First-principles data

chalcopyrite BeGeP$_2$ (+1.5% uniaxial strain along [001]) was studied in PET-OMat-S (machine-learned potential), where its volume equals 18 Å³/atom.